At the HSE12s level, orthorhombic Cu₂GeSe₃ (+1% biaxial strain in the (010) plane, other dimensions held) (remark: doubtful) shows a theoretical energy band gap of 0.28 eV. In the lab, unstrained Cu2GeSe3 (Imm2) shows a band gap of 0.78 eV (direct).
According to DFT-PBEsol, AlIn₂Se₂S₂ (space group No. 12) has a longitudinal wave velocity of the polycrystalline aggregate of 4.236 km s⁻¹, a polycrystalline shear wave velocity of 2.398 km s⁻¹ and a ΘD (elastic) of 285.4 K.
At the HISS level, Mo₂SSe₂Te (space group No. 6) (+2% biaxial strain in the (001) plane) shows a theoretical energy band gap of 1.17 eV.
At the PET-OMat-S (machine-learned potential) level, SrCaNi₂Si₂ (space group No. 99) (remark: doubtful: it relaxed to a cell whose proportions differ from the given one's by over 8%) shows a highest phonon frequency at q = 0 for the cell used in the calculation of 341.7 cm^-1.
At the r2SCAN+rVV10 level, TaW₂Ga (space group No. 123) (on the lattice of TaV2Ga) shows a DOS near EF (about ±0.2 eV) of 0.619 states/eV per atom and an average Fermi velocity of 4.104 10⁵ m/s.
At the DFT-r2SCAN level, WH (space group No. 194) (-1.5% biaxial strain in the (0001) plane) shows a frequency of the lowest Γ-point optical mode (negative values denote imaginary frequencies) of 146.7 cm^-1.
At the DFT-HSE06 level, B₅PAs₂Sb₂ (space group No. 44) shows a theoretical minimum vertical band gap of 1.002 eV.
According to MS1, SnGe₂Si₅ (space group No. 156) has an E_f of 0.10 eV atom⁻¹.
At the r2SCAN+rVV10 level, ScInN₂ (space group No. 59) shows a direction-averaged hole mass mh (harmonic mean) of 0.588 m_e.
At the DFT-PBEsol level, Gd2O3 (space group R-3c) shows a highest phonon frequency at q = 0 for the cell used in the calculation of 558.2 cm^-1 and a largest on-site spin moment of 6.849 μB.
At the DFT-PBEsol level, Ti₄SiC₂As (space group No. 187) shows an E_f of -0.93 eV atom⁻¹.
At the DFT-r2SCAN level, Ag2HgGeTe4 (space group I-4) (-1.5% biaxial strain in the (001) plane) shows an E(ε) − E(0) of 1.786 meV per atom and an average of the two in-plane principal stresses (tension taken as positive) of -0.607 GPa.
According to DFT-HSE06, RbI₂ (space group No. 12) (on the lattice of CsI2) has a theoretical minimum vertical band gap of 2.916 eV.
According to PET-MAD-S 1.6 (machine-learned potential), Cd6SSe4Te (space group P3m1) has a G_VRH of 15.38 GPa, an E_VRH of 41.64 GPa, a stiffness matrix element C11 of 69.42 GPa, a stiffness matrix element C12 of 38.12 GPa, a stiffness matrix element C13 of 33.87 GPa and a stiffness matrix element C33 of 76.39 GPa.
According to DFT-PBEsol, In2Ga3PAs4 (space group R3m) has a G_VRH of 35.45 GPa, an E_VRH of 89.88 GPa, a stiffness matrix element C11 of 116.5 GPa, a stiffness matrix element C12 of 40.67 GPa, a stiffness matrix element C13 of 34.06 GPa and a stiffness matrix element C33 of 129.8 GPa.
According to DFT (LDA), Cu₂Ga₃ (space group No. 164) has a DOS near EF (about ±0.2 eV) of 0.385 states/eV per atom.